Mo on C's site in Si2CN4 [Aea2] was studied in HSE06, where its nearest-neighbour Mo–N distance, charge state -1 equals 1.75 Å, its magnitude of the Mo displacement from its lattice site for defect charge -1 equals 1.23 Å, its nearest-neighbour Mo–N distance, charge state -2 equals 1.75 Å, its magnitude of the Mo displacement from its lattice site for defect charge -2 equals 1.29 Å, its nearest-neighbour Mo–N distance, charge state -3 equals 1.77 Å and its magnitude of the Mo displacement from its lattice site for defect charge -3 equals 1.24 Å.